Computed values

TaTi3 (Fm-3m) by MACE-MPA-0 (machine-learned potential) (remark: doubtful: the cell and its end members may not have kept one structure) → ΔH_mix from the Im3̄m end members Ta and Ti 16.05 meV per atom
TiTa₃ (Fm3̄m, no. 225) by MACE-MPA-0 (machine-learned potential) → ΔH_mix from the Im3̄m end members Ta and Ti 23.00 meV per atom
TiTa (Pm3̄m, no. 221) by PET-OMat-S (machine-learned potential) → ΔH_mix from the Im3̄m end members Ta and Ti 70.28 meV per atom